Calculated properties

In3SbS2 (space group Pmn21) by r2SCAN+rVV10 -> root-mean-square displacement of indium atoms along a at 298 K 0.139 angstrom, √⟨u_b²⟩ of In at 298 K 0.124 angstrom, u_rms of In along c at 298 K 0.148 angstrom, root-mean-square displacement of antimony atoms along a at 298 K 0.094 angstrom, √⟨u_b²⟩ of Sb at 298 K 0.109 angstrom, u_rms of Sb along c at 298 K 0.095 angstrom
double perovskite La₂MgPtO₆, Pt_Mg, in the growth that favours it most by r2SCAN with HSE06 band edges -> formation energy (charge +1, Fermi level at VBM) 0.18 eV